Calculated properties

Compound  Space group  Case  Functional  Remark  Result
LaMn<sub>2</sub>Si<sub>2</sub>C  P4/mmm, no. 123  FM spin arrangement  TM  -  net magnetization 0.19 μB per atom
Sr<sub>2</sub>CuF<sub>6</sub> (strontium copper fluoride)  Cmce, no. 64  [100] axis strained uniaxially by -0.5%  DFT-r2SCAN  -  first-shell Cu bond distance (max.) 1.892 Å; mean strain normal to the load axis 0.175 %
K<sub>2</sub>Ga<sub>2</sub>As<sub>3</sub> (potassium gallium arsenide)  P2<sub>1</sub>/c, no. 14  [100] axis strained uniaxially by +2.25%  DFT-HSE06  -  average electron effective mass 0.18 m0
Ba<sub>2</sub>CuAgSb<sub>2</sub> (barium copper silver antimonide)  P-6m2, no. 187  [11-20] axis strained uniaxially by -2%  N12  -  total energy per atom referenced to zero strain 3.035 meV atom⁻¹; stress along the uniaxial loading direction (positive for tension) -1.672 GPa
BeHg<sub>3</sub>S<sub>4</sub> (beryllium mercury sulfide)  P-43m, no. 215  pressure: 0.5 GPa  rSCAN  -  atomic volume 22.4 A^3/atom
BaMgAsH  P4/nmm, no. 129  -  DFT-HSE06  -  lattice parameter along the a axis 4.403 Å; cell length c 9.511 Å; ρ<sub>calc</sub> 4.280 g/cm^3; avg. NN distance r<sub>NN</sub> 2.672 Å
ScPb<sub>2</sub>TaO<sub>6</sub> (scandium lead tantalum oxide)  P2<sub>1</sub>/c, no. 14  -  B1WC  doubtful: it includes the strain energy of another functional's geometry  ΔE relative to Fm-3m -21.06 meV atom⁻¹
Ca<sub>2</sub>LaBiO<sub>6</sub> (calcium lanthanum bismuth oxide)  C2/m, no. 12  -  DFT-PBEsol  -  aggregate shear-wave velocity V<sub>S</sub> 2.879 km s⁻¹; Θ<sub>D</sub> (elastic) 389.3 K
C<sub>10</sub>H<sub>7</sub>N<sub>3</sub>  P-1, no. 2  -  rVV10  doubtful: the cell isn't fully relaxed  formation energy from the elements -0.06 eV atom⁻¹
Ca<sub>3</sub>FeN<sub>3</sub> (calcium iron nitride)  Cmcm, no. 63  -  PET-OMat-S (machine-learned potential)  -  atomic volume 15.4 A^3/atom
intermetallic Hf<sub>3</sub>Fe  Cmcm, no. 63  -  LAK  -  computed band gap E<sub>g</sub> 0.00 eV
Cr<sub>2</sub>Se<sub>2</sub>ClI  Pmm2, no. 25  -  HSE12s  -  net magnetization 1.00 μB per atom